Computed values

* substitutional nitrogen impurity (N_O) in low-density (5.24 g cm⁻³) amorphous InGaZnO4, on a threefold-coordinated O site with Ga (1.82, 1.89 Å) and Zn (2.03 Å) neighbors in the pristine host: HSE06 (remark: a learned potential made the glass; not checked against measurements, and a related check on crystals missed; a single hole may be bound too weakly; one site in one model) (+/0) level's depth below the conduction band minimum 1.49 eV, (0/−) level's depth below the conduction band minimum 0.83 eV, (+/0) level relative to the valence band maximum 0.87 eV, (0/−) level relative to the valence band maximum 1.53 eV